Within r2SCAN ΔSCF on r2SCAN+rVV10 geometries, a C atom (in C11H13Hf; bonded to H, 2 C and Hf; one of 10 alike) of the adsorbed product of the step O-H* + HfCp2Me2 → O-Hf(C5H5)2Me* + CH4 on α-cristobalite SiO2(101) slab with single (Q3) silanols at a coverage of 4.9 nm⁻² (surface coverage 0.61 nm⁻²) (remark: not checked against measurements; the product may have lower forms) is found to have a core-level C 1s binding-energy shift (relative to C bonded to H, 2 C and Hf in gaseous HfCp2Me2) of 0.01 eV, an initial-state part of the C 1s shift (relative to C bonded to H, 2 C and Hf in gaseous HfCp2Me2) of 0.58 eV and a final-state (screening) part of the C 1s shift (relative to C bonded to H, 2 C and Hf in gaseous HfCp2Me2) of -0.57 eV.